Simulation summary

According to r2SCAN+rVV10, In-doped wurtzite AlN with In on 33.3% of cation sites ((0001) film, +3% biaxial strain, one Al32In16N48 SQS) has a volume per cation of 24.72 Å³, a c/a ratio of 1.534, an average internal parameter u of 0.3891 and a half the trace of the in-plane stress tensor (tensile positive) of 10.4 GPa.
At the r2SCAN+rVV10 level, polar orthorhombic Hf0.5Zr0.5O2 with Ti substituting for 6.25% of the cations (Hf15Zr15Ti2O64 SQS (one configuration), (111) film strained biaxially by -2%, collective polarization reversal with role reversal of polar and spacer layers) shows a volume per cation site (TS) of 33.16 Å³ and a computed bandgap (at the transition state) of 3.47 eV.